| compound | space group | case | method | remark | result |
|---|---|---|---|---|---|
| YAu2Zn3 | P6/mmm | lattice fixed to that of YNi2Zn3 | HSE06 hybrid DFT | - | density of states within about 0.2 eV of the Fermi energy 0.328 states/eV per atom |
| V2RhC | P6_3/mmc | - | r2SCAN+SOC | - | density of states within about 0.2 eV of the Fermi energy 0.736 states/eV per atom |
| TiPtNiZn | I-4m2 | -2.25% strain along [100], no Poisson relaxation | vdW-DF-cx | doubtful: the average over energy may be far from the value at the Fermi level itself, and can even change the other way | density of states within about 0.2 eV of the Fermi energy 0.608 states/eV per atom |
| In5N4As | I-4m2 | - | DFT (PBEsol) | - | density of states within about 0.2 eV of the Fermi energy 0.154 states/eV per atom; polycrystalline shear modulus in the Voigt-Reuss-Hill approximation 32.56 GPa; isotropic Young's modulus in the Voigt–Reuss–Hill (VRH) scheme 88.94 GPa; C11 160.6 GPa; C12 79.02 GPa; C13 95.90 GPa |
| Pt5Pd | Cmmm | shear strain of +4.5% between the [001] and [100] directions | HSE06 hybrid DFT | - | density of states within about 0.2 eV of the Fermi energy 1.176 states/eV per atom; ΔE vs. the undeformed cell 4.600 meV/atom; shearing stress 2.735 GPa |
| SnSe | Fmm2 | at 1 GPa | rev-vdW-DF2 | - | density of states within about 0.2 eV of the Fermi energy 0.130 states/eV per atom |
| ZnMoPt6 | P4/mmm | - | SOGGA | - | density of states within about 0.2 eV of the Fermi energy 0.653 states/eV per atom |
| Ti3Nb3Ir2 | R32 | - | r2SCAN+rVV10 | doubtful: the average over energy may be far from the value at the Fermi level itself, and can even change the other way | density of states within about 0.2 eV of the Fermi energy 0.699 states/eV per atom |
| Ti2VMo2 | R-3m | - | HSE06 hybrid DFT | - | density of states within about 0.2 eV of the Fermi energy 0.889 states/eV per atom; polycrystalline shear modulus in the Voigt-Reuss-Hill approximation 57.52 GPa; isotropic Young's modulus in the Voigt–Reuss–Hill (VRH) scheme 156.4 GPa; C11 260.0 GPa; C12 162.9 GPa; C13 137.2 GPa |
| TaVC | Cm | - | r2SCAN meta-GGA | - | density of states within about 0.2 eV of the Fermi energy 0.426 states/eV per atom |
| MgLaNi2P2 | P-3m1 | -0.5% (11-20) biaxial strain | MS0 | - | density of states within about 0.2 eV of the Fermi energy 0.427 states/eV per atom; ΔE vs. the undeformed cell 0.639 meV/atom; mean in-plane normal stress in the tension-positive convention -1.217 GPa |
| Au5AgAl | P4/mmm | - | TM | doubtful | density of states within about 0.2 eV of the Fermi energy 0.327 states/eV per atom |
| HfZrW2Ge2 | I4mm | lattice fixed to that of HfZrV2Ge2 | optB88-vdW | - | density of states within about 0.2 eV of the Fermi energy 0.420 states/eV per atom |
| TiF (titanium monofluoride) | R-3m | -2% (0001) biaxial strain | r2SCAN meta-GGA | - | density of states within about 0.2 eV of the Fermi energy 0.319 states/eV per atom; avg. Fermi velocity vF 1.927 10⁵ m/s |
| TiCu3 | Pm-3m | on the lattice of TiPd3 | r2SCAN meta-GGA | - | density of states within about 0.2 eV of the Fermi energy 1.268 states/eV per atom; avg. Fermi velocity vF 2.714 10⁵ m/s; spin polarisation near the Fermi level 48.79 %; highest spin magnetic moment among all atomic sites 1.140 Bohr magnetons |
| TiCuRhGa | I-4m2 | lattice fixed to that of TiIrRhGa | DFT (PBEsol) | - | density of states within about 0.2 eV of the Fermi energy 0.989 states/eV per atom; avg. Fermi velocity vF 1.699 10⁵ m/s; orientationally averaged unscreened plasma frequency 2.656 eV; ab-plane unscreened plasma frequency 2.688 eV; ωp ∥ c 2.590 eV; orientationally averaged ρλ figure of merit 14.63 10⁻¹⁶ Ω m² |